Simulation summary

Q: What does PBEsol give for In3CdGa2Zr10 in Fmm2?
A: The volume is 21 Å³/atom.

Q: What does PET-MAD-S 1.6 (machine-learned potential) give for Ta5Ru in Cmmm?
A: The volume is 17 Å³/atom.

Q: What does r2SCAN give for BaPb4TeS4 in Imm2?
A: The volume is 30 Å³/atom.

Task: estimate the PBEsol result for Ag3Cu9Ti4 in Pm-3m.
Answer: volume 13 Å³/atom

Task: estimate the PBEsol result for Pb4SeTe3 in P-1.
Answer: volume 32 Å³/atom

Task: estimate the HSE06 result for IrKCs2F6 in Fm-3m.
Answer: volume 19 Å³/atom

Task: estimate the PBEsol result for Bi2Sc5Sb2Te in C2/m.
Answer: volume 25 Å³/atom

Q: What does PET-MAD-S 1.6 (machine-learned potential) give for Pd4W in R-3m?
A: The volume is 15 Å³/atom.

Q: What does PBEsol give for GaAl2In3P6 in Cm?
A: The volume is 23 Å³/atom.

Q: What does PBEsol give for Fe9Mo3Co2 in Amm2?
A: The volume is 12 Å³/atom.

Q: What does PBEsol give for Si2As2O in Cmc2_1?
A: The volume is 20 Å³/atom.

Task: estimate the PBEsol result for Mg2CdZnO4 in Cm.
Answer: volume 13 Å³/atom